First-principles data

rev-vdW-DF2 on r²SCAN+rVV10 geometries run on isolated Ta atom on defective free-standing ML GaSe (one V_Se, upper face) (remark: not checked against measurements; the atom pulls one of the sheet's from its place; a trap on the path costs more to leave; from below, a trap on the path costs more to leave; leaving the opening costs more) finished: penetration barrier from above, relative to the landing site = 0.25 eV, E_b(bottom→top) through the sheet, referenced to the landing site = 0.53 eV
HSE06+rVV10 on r²SCAN+rVV10 geometries run on one Pt atom on unsupported monolayer h-BN with a di-vacancy defect (remark: not checked against measurements; assumes that the spin changes freely; leaving the opening costs more) finished: permeation barrier across the sheet, referenced to the landing site = 0.29 eV
rev-vdW-DF2 on r²SCAN+rVV10 geometries run on one Ni atom on free-standing pristine monolayer 1H-MoS2, at 4% biaxial tension (remark: not checked against measurements) finished: permeation barrier across the sheet, referenced to the landing site = 2.04 eV
r²SCAN+rVV10 run on isolated Co atom on substrate-free 1T-HfS2 single layer with a cross-layer S vacancy pair on nearest-neighbour top and bottom sites (remark: not checked against measurements) finished: permeation barrier across the sheet, referenced to the landing site = 1.71 eV
RPBE on r²SCAN+rVV10 geometries run on one Ru atom on free-standing pristine monolayer 1H-WSe2 (remark: not checked against measurements; assumes that the spin changes freely) finished: permeation barrier across the sheet, referenced to the landing site = 1.63 eV
RPBE on r²SCAN+rVV10 geometries run on single iridium adatom on suspended monolayer HfSe2 (1T polytype) without defects (remark: not checked against measurements) finished: permeation barrier across the sheet, referenced to the landing site = 1.17 eV
HSE06+rVV10 on r²SCAN+rVV10 geometries run on one Co adatom on free-standing monolayer 1T-PtSe2 with one Pt vacancy (remark: not checked against measurements; may not be converged; a trap on the path costs more to leave; from below, a trap on the path costs more to leave) finished: penetration barrier from above, relative to the landing site = 0.03 eV, E_b(bottom→top) through the sheet, referenced to the landing site = 2.53 eV
RPBE on r²SCAN+rVV10 geometries run on isolated In atom on substrate-free 1T-HfSe2 single layer with a cross-layer Se vacancy pair on nearest-neighbour top and bottom sites (remark: not checked against measurements; may not be converged; the empty opening is metastable) finished: permeation barrier across the sheet, referenced to the landing site = 1.22 eV